Calculated properties

r2SCAN gives the (100) surface of TaW4 (I4/m) (10.7 Å film) a specific surface energy of 3.9 J m-2.
SevenNet-0 (machine-learned potential) gives Zn2CdO3(010) surface (Cc, no. 9) (15.1 Å slab) a specific surface energy of 0.8 J m-2.
r2SCAN gives the (101) surface of Y5NiAu4 (P4/mmm) (13.8 Å film) a specific surface energy of 1.2 J m-2.
PBEsol predicts that Zn3CdSe2Te2(11-20) surface (R3m, no. 160) (10.5 Å slab) has a specific surface energy of 0.3 J m-2.